{"compound": "SrPtPb3", "space_group": "I4mm", "method": "r²SCAN", "theoretical band gap [eV]": 0.00}
{"compound": "vanadium dioxyfluoride", "space_group": "Cc", "method": "r2SCAN+U", "density [g/cm³]": 3.48, "energy above competing phases [meV/atom]": -6}